Calculated properties

Formula	Symmetry	Case	Functional	Remark	Result
ordered ThPSe0.5S0.5	#11	at 3 GPa	DFT (LDA)	-	average DOS within approximately ±0.4 eV of the Fermi level 0.276 states/eV per atom
Mo2NbReS8	#187	-0.8% biaxial strain in the (0001) plane	PBE+D3(BJ)	-	average DOS within approximately ±0.4 eV of the Fermi level 0.399 states/eV per atom; degree of spin polarisation around E_F 8.85 %; energy difference ΔE with respect to the unstrained lattice 1.879 meV atom⁻¹; direction-averaged in-plane stress σ_ip (positive for tension) -1.785 GPa
HfMoO8Ti2	#65	-	DFT-r2SCAN	-	average DOS within approximately ±0.4 eV of the Fermi level 0.210 states/eV per atom; degree of spin polarisation around E_F 90.60 %; maximum atom-resolved spin moment 1.472 μ_B
ScTi4TaGa8	C2/m	-3% uniaxial strain along [001]	WC	-	average DOS within approximately ±0.4 eV of the Fermi level 0.669 states/eV per atom
Sn2GeC5	P3m1	-	DFT-r2SCAN	-	average DOS within approximately ±0.4 eV of the Fermi level 0.139 states/eV per atom
C2HfTa	#8	-	DFT-PBE	-	average DOS within approximately ±0.4 eV of the Fermi level 0.262 states/eV per atom
cupric oxide	#194	at 4.5 GPa	TPSS	doubtful	average DOS within approximately ±0.4 eV of the Fermi level 0.928 states/eV per atom
Ti4MgZnS8	F-43m	-	WC	-	average DOS within approximately ±0.4 eV of the Fermi level 0.657 states/eV per atom; degree of spin polarisation around E_F 7.69 %